## Sr4Zn4Bi3AsF4 (I4mm)
HSE results
formation energy: -1.85 eV atom⁻¹

## Y2Au2Bi(101) surface (P4/mbm), slab thickness = 10.3 Å
GGA-PBEsol results
surface energy per unit area: 1.12 J/m²

## Ga4Al3AsSb6 (P1), neutral Ga vacancy (VGa) (site 4 of 4), cell size N_atoms = 42
OFR2 results
remark: doubtful: the moment doesn't fit the electron count, so bands are partly filled on this k-mesh
total spin moment per cell: 1.223 μ_B
largest local spin magnetic moment μ_spin: 0.114 μ_B

## InSbS (C2/m)
LDA results
remark: without LO-TO splitting
highest Γ-point phonon frequency: 276 1/cm